DFT results

Si$_{2}$H$_{6}$ on bare C-type (bixbyite) In$_{2}$O$_{3}$(111), coverage 0.56 per nm², reacted: split into 2 × SiH3 (on O), 1 Si-Si bond opened | RPBE-D3//r²SCAN+rVV10 (remark: not checked against measurements; electrons probably enter the slab's conduction band, so it's sensitive to the cell and method; other products may be lower) | reactive adsorption energy from the gas (negative if exothermic): -3.34 eV
H2O attack on the Si–Si bond of the silicon model cluster SiH$_{3}$–SiH$_{3}$ in aqueous solution, associative reaction in pure water with 6 more waters included explicitly | r²SCAN-D4/SMD//B3LYP-D4 (remark: this method missed its lab check) | Gibbs energy of the product complex relative to the separated reactants (25 °C): -47.4 kJ/mol
amorphous oxide of Ga and Zn in the atomic ratio 2:1, Ga atom (bonded to 4 O; 2.68 Å from the defect) at interstitial H (charge +1; as a hydroxyl; nearest metals Ga at 2.4 Å, Zn at 2.5 Å, Zn at 2.6 Å, Ga at 2.7 Å and Ga at 3.0 Å) | r2SCAN meta-GGA (remark: not checked against measurements; a learned potential made the glass; includes a lasting rearrangement of the glass; without the cell's charged background, about 0.2 eV higher per unit of positive charge; with the core hole its sign may differ) | initial-state Ga 1s binding-energy shift (relative to its element's mean in the defect-free film): -0.33 eV | initial-state Ga 1s binding-energy shift (relative to the same atom without the defect): -0.11 eV
V_Ge near the SiO$_{2}$/Si$_{0.25}$Ge$_{0.75}$(001) interface (Si$_{0.25}$Ge$_{0.75}$ strain-relaxed), 3.3 Å deep on the Si$_{0.25}$Ge$_{0.75}$ side of interface 2, site with 3 Ge and 1 Si bonds, E$_{F}$ = E$_{VBM}$(Si$_{0.25}$Ge$_{0.75}$), μ from Ge | HSE06 hybrid DFT (remark: one site in one model; a nearby site is lower; a lower state of another sort isn't counted; not checked against measurements) | formation energy (charge 0): 3.35 eV | formation energy (charge -1): 3.47 eV | formation energy (charge -2): 4.11 eV
PH$_{3}$ on graphite(0001), molecular adsorbate, areal density 0.77 nm⁻² | r²SCAN+rVV10 | shortest nonbonded distance from adsorbate P to surface C: 3.38 Å | largest change in P-H bond length on adsorption: 0.001 Å
reaction chd* → cyclo[CH$_{2}$CHCHCHCHCH]* + H* on Ru(0001) precovered with 5.9 Cl per nm², 1.02 nm² cell, chd: 1,3-cyclohexadiene | optB88-vdW//rev-vdW-DF2 (remark: the same calculation in rev-vdW-DF2 missed its lab check on clean surfaces' barriers) | activation barrier from the adsorbed reactant: 0.24 eV | reverse activation barrier from the separately adsorbed products: 0.56 eV | energy of the transition state less that on the clean surface, both relative to the gas: 1.31 eV
SiH2I2 adsorbed on bare Al(111), coverage 0.91 per nm², intact | vdW-DF2 (remark: the same calculation in r2SCAN+rVV10 missed its lab check) | adsorption energy (negative if bound): -1.18 eV
wz-AlN:Li,Si with 12.5% Li and 25% Si as percentages of all cation sites, no applied stress, one quasirandom Al$_{30}$Si$_{12}$Li$_{6}$N$_{48}$ supercell, single-domain homogeneous reversal by way of the h-BN-type structure | HSE06 on r²SCAN+rVV10 geometries | calculated band gap (at the transition state): 3.6 eV
SiH$_{3}$Cl* dissociation to SiH$_{3}$* + Cl* on the Ru/Si termination of CsCl-type RuSi(110), F-precovered at 12.3 nm⁻², slab cell with a surface area of 0.97 nm² | optB88-vdW//rev-vdW-DF2 (remark: the same calculation in rev-vdW-DF2 missed its lab check on clean surfaces' barriers; the layer has a lower arrangement that the search missed; the barrier may be far too high, as the path may not begin at the reactant's lowest pose; the surface itself rearranges; counts from the reactant's rearranged layer; the top may be too high, as its layer is in a higher form than the reactant's; may include a further rebuilding of the surface; only an estimate, as no saddle converged; it binds differently on the clean surface) | energy of the transition state less that on the clean surface, both relative to the gas: 1.72 eV
(112)[1-10] symmetric tilt grain boundary in C11b MoSi2, loading along the GB normal at 0 K, no Poisson relaxation, 42-site bicrystal cell, narrowest dimension 4.5 Å, GB separation 14 Å, cutoff 450 eV, strain from clean bicrystal length L$_{0}$, σ > 0 in tension | r2SCAN meta-GGA (remark: not fully relaxed) | normal stress (at 10.5% strain): 15.6 GPa | normal stress (at 12% strain): 15.3 GPa
monolayer of MoS2, one impact of a neutral 50 eV Ar atom, incident at 75° from the normal, on a line that passes 1.18 Å from S at the top and 0.63 Å from S at the top, slab at 0 K | r²SCAN molecular dynamics (remark: one trajectory, not a mean) | greatest depth of the Ar (below the host's highest atom, negative above it): -1.71 Å | closest approach of the projectile to any S atom: 1.88 Å | greatest recoil energy of any of the slab's S atoms: 2.40 eV | greatest recoil energy of any of the slab's Mo atoms: 0.88 eV
m-ZrO$_{2}$, $\mathrm{Pt_{Zr}}$, net spin moment: 0 μB for charge 0, 1 μB for charge -1 | r²SCAN + one-dimensional multiphonon theory with HSE06 coupling (remark: one charge is never the lowest (negative U); the host also self-traps holes; other routes probably dominate; depends on where the coupling is taken; such values missed their lab check badly, and real capture can be far faster) | direct multiphonon capture cross-section at 300 K (hole capture at charge -1): 6.6e-19 cm²
amorphous oxide of In and Zn in the atomic ratio 1:3, O atom (bonded to 3 In and 1 Zn; 2.50 Å from the defect) at an O vacancy holding two H (charge +2; as one H on metal and a hydroxyl; the missing O was bonded to 1 In and 3 Zn; nearest metals In at 1.9 Å, Zn at 2.2 Å, Zn at 2.2 Å, Zn at 2.3 Å and In at 3.3 Å) | LAK on r²SCAN geometries (remark: such values missed their lab check; a learned potential made the glass) | quadrupole coupling C_Q of ¹⁷O: 2.91 MHz
short-circuited TiN(111)/wz-Al$_{0.67}$Sc$_{0.33}$N(0001)/TiN(111) heterostructure with each electrode terminated by its Ti plane, 8 cation planes thick, ordered alloy with zigzag chains of the rarer cation, rock-salt TiN strained to fit the film, abrupt single-domain model, with Sc in place of all the outermost cations at its top interface, at the top electrode | PBEsol with a finer k-mesh on r²SCAN+rVV10 geometries (remark: the same calculation in r2SCAN+rVV10 missed its lab check; the electrode is strained by up to 5.6%; carriers spilled into the film in r2SCAN+rVV10, so barriers and fields reflect a pinned band edge, not the interface; includes any change in the interface's bonding) | change in the electron barrier on polarization switching (pointing away from the electrode minus toward it): -1.76 eV
hexagonal GaN, $\mathrm{Be_{i}}$–$\mathrm{Mn_{Ga}}$ pair, charge +1, spin 5/2, about Cs symmetry, nucleus: Ga with 4 N at 1.88 to 2.03 Å and 1 Be at 2.27 Å, 3.6 Å from the atom with the most spin, mean of 2 alike | r²SCAN on HSE06 geometries | quadrupole coupling eQVzz/h of ⁶⁹Ga: 37.5 MHz | net spin on the atom (in its Voronoi cell): 0.008 electrons
reaction V(N(CH$_{3}$)$_{2}$)4(g) + SiH$_{4}$(g) → V(N(CH$_{3}$)$_{2}$)3(SiH$_{3}$)(g) + HN(CH$_{3}$)$_{2}$(g) | transition-state theory with Eckart tunneling on PBE0-D3(BJ)//ωB97X-D3(BJ) (remark: not checked against measurements) | log10 of the rate constant in cm³ molecule⁻¹ s⁻¹ (100 °C, high-pressure limit): -28.5 | log10 of the rate constant in cm³ molecule⁻¹ s⁻¹ (200 °C, high-pressure limit): -25.0 | log10 of the rate constant in cm³ molecule⁻¹ s⁻¹ (300 °C, high-pressure limit): -22.6 | log10 of the rate constant in cm³ molecule⁻¹ s⁻¹ (400 °C, high-pressure limit): -20.9